Calculated properties

Compound  Case  Theory  Remark  E_ads of the molecule (negative = bound) [eV]
bare Ru(0001)  HfCl4 adsorbed on a full inhibitor layer of diethyl sulfide (bound by Et2S → C2H5S* + C2H5*; 2.5 per nm²), 1.57 nm² cell  r2SCAN+rVV10  not checked against measurements; the inhibitors move aside, over an unknown barrier  -1.71
amorphous SiO2 with 4.1 OH per nm²  Mo(CO)6 adsorbed on a full inhibitor layer of methanesulfonic acid (bound by MeSO3H + OH* → CH3SO3* + H2O; 3.4 per nm²), less one molecule per cell,, 1.45 nm² cell  ωB97M-V//r2SCAN+rVV10  not checked against measurements; one patch of a glass that a learned potential made; the slab has a lower form  -0.91